DFT results

tetragonal TiSrO₃ in I4/mcm, substitutional Au impurity at the Ti site (Au_Ti), charge -1, atom: Sr with 12 O at 2.59 to 3.16 Å, 3.4 Å from the defect; r2SCAN ΔSCF (remark: such values missed their lab check, which had only other elements); ΔBE(Sr 3d) vs. defect-free bulk 0.08 eV; Sr 3d initial-state CLS vs. defect-free bulk 0.09 eV; screening contribution to the Sr 3d binding-energy shift with respect to the pristine crystal -0.01 eV
HfZrO4 in Pc, La on Zr's site next to Sr on Hf's site, polar orthorhombic phase, Hf and Zr in alternate (001) planes, charge -1, atom: Sr with 7 O at 2.31 to 2.50 Å, part of the defect; HSE06 ΔSCF on r2SCAN geometries (remark: such values missed their lab check, which had only other elements); Sr 3d XPS chemical shift vs. Sr on the Hf site (q = -2) 0.68 eV
monoclinic HfO2 in P21/c, Sr on Hf's site next to a vacancy of O, charge 0, on the O site with 3 Hf at 2.04 to 2.14 Å, atom: Sr with 7 O at 2.27 to 3.09 Å, part of the defect; PBEsol ΔSCF on r2SCAN geometries (remark: such values missed their lab check, which had only other elements); Sr 3d XPS chemical shift vs. Sr on the Hf site (q = -2) 1.43 eV